Q: What does r2SCAN+rVV10 give for Mo2TaSe2Te4 (#156)?
A: The E_form is -0.5 eV per atom.

Q: What does r²SCAN give for Zn4Mg3Se3Te4 (#160)?
A: The E_form is -0.8 eV per atom.

Q: What does PBEsol give for VPd6In intermetallic (#123)?
A: The E_form is -0.4 eV per atom.

Q: What does r²SCAN give for Tl2MnSiTe4 (#121)?
A: The E_form is -0.4 eV per atom.

Q: What does PET-OMat-S (machine-learned potential) give for Mn3CuPtNi7 intermetallic (#47)?
A: The E_form is -0.2 eV per atom.

Q: What does LDA give for RuCo2Ni2 intermetallic (#12) (remark: doubtful: it includes the strain energy of another functional's geometry)?
A: The E_form is 0.1 eV per atom.

Q: What does r²SCAN give for Rb4ZnCdGeSn (#8) (Cm ordered phase, 67% dissimilar pairs)?
A: The E_form is -0.2 eV per atom.

Q: What does r²SCAN give for LiBa4Ta3O12 (Im-3m)?
A: The E_form is -3.2 eV per atom.

Q: What does BEEF-vdW give for HfZr2Ni4Ge4 (Immm) (remark: doubtful: it includes the strain energy of another functional's geometry)?
A: The E_form is -0.7 eV per atom.

Task: estimate the r²SCAN result for Fe2Pd8Ga intermetallic (#12) (remark: doubtful: it includes the strain energy of another functional's geometry).
Answer: E_form -0.3 eV per atom

Task: estimate the PET-OMat-S (machine-learned potential) result for titanium platinum nickel silicide (TiPtNi2Si4) (#6).
Answer: E_form -0.5 eV per atom

Q: What does r2SCAN-L give for Ca3LaSe4 (Cmmm) (remark: doubtful: it includes the strain energy of another functional's geometry)?
A: The E_form is -2.2 eV per atom.

Task: estimate the revTPSS result for tantalum ruthenium germanide (TaRuGe) (#187).
Answer: E_form -0.4 eV per atom

Task: estimate the rev-vdW-DF2 result for CoIr4Fe3 (I4/mmm) (remark: doubtful: it includes the strain energy of another functional's geometry).
Answer: E_form 0.0 eV per atom

Task: estimate the rVV10 result for VSn3S4Te4 (#156).
Answer: E_form -0.3 eV per atom

Task: estimate the PBEsol result for vanadium silicide (VSi) (#198).
Answer: E_form -0.5 eV per atom

Q: What does HSE06 give for VPtPdCu intermetallic (#216) (remark: doubtful: it includes the strain energy of another functional's geometry)?
A: The E_form is -0.3 eV per atom.

Q: What does mBEEF give for Nb3Ru3Ge2Si (#157) (remark: doubtful: it includes the strain energy of another functional's geometry)?
A: The E_form is -0.6 eV per atom.

Task: estimate the r²SCAN result for In3CdBi intermetallic (#11) (remark: doubtful: it includes the strain energy of another functional's geometry).
Answer: E_form 0.1 eV per atom

Q: What does PBEsol give for Sc4CSeS2 (Cccm)?
A: The E_form is -1.6 eV per atom.

Task: estimate the HSE06+D3(BJ) result for copper titanium telluride (Cu2TiTe3) (#11).
Answer: E_form -0.5 eV per atom

Q: What does r²SCAN give for barium sodium antimonide (BaNa6Sb) (#166)?
A: The E_form is -0.2 eV per atom.

Q: What does PBEsol give for CrCo8 intermetallic (#139) (remark: doubtful)?
A: The E_form is 0.0 eV per atom.

Q: What does MACE-MPA-0 (machine-learned potential) give for CaNi2GeSi (#129)?
A: The E_form is -0.6 eV per atom.

Task: estimate the optB86b-vdW result for ordered In0.5Al0.5Se (#15) (remark: doubtful: it includes the strain energy of another functional's geometry).
Answer: E_form -0.7 eV per atom

Task: estimate the PBEsol result for strontium gallium carbide (Sr4Ga2C) (#141).
Answer: E_form 0.1 eV per atom

Q: What does WC give for Ag4Cd4Bi intermetallic (#139) (remark: doubtful: it includes the strain energy of another functional's geometry)?
A: The E_form is 0.0 eV per atom.

Task: estimate the r²SCAN result for Pd3Zn intermetallic (#44) (remark: doubtful: it includes the strain energy of another functional's geometry).
Answer: E_form -0.3 eV per atom

Task: estimate the PBEsol result for nickel oxide (Ni5O8) (#216).
Answer: E_form -0.8 eV per atom

Task: estimate the PET-OMat-S (machine-learned potential) result for SrSn4Se4S (#71).
Answer: E_form -0.8 eV per atom

Task: estimate the HSE06 result for Co3Ni2AgSb6 (R-3) (remark: doubtful: it includes the strain energy of another functional's geometry).
Answer: E_form 0.0 eV per atom

Task: estimate the rVV10 result for lanthanum scandium oxide (LaSc2O4) (#63) (remark: doubtful: it includes the strain energy of another functional's geometry).
Answer: E_form -3.5 eV per atom